DFT results

TiN(001)/amorphous HfO2/TiN(001) with an excess of 5.2 O atoms nm⁻², Ti atom (bonded to 5 O at 1.87 to 2.16 Å and 1 N at 2.04 Å; 3.2 Å from the defect's centre; 2.0 Å into the amorphous HfO2 from the electrode's outer plane) at Al on N's site (0.7 Å outside the electrode's outer plane) in a stack
functional: LAK ΔSCF on r2SCAN geometries
remark: atoms' shifts narrowly missed their lab check; one small model of the interface; the stack has a lower, rebuilt form; includes a wider rearrangement of the stack; atoms move off their sites; a final state screened by an electron from the metal, up to 1 eV under the poorly screened one
core-level Ti 2p binding-energy shift (relative to the same atom without the defect): 0.12 eV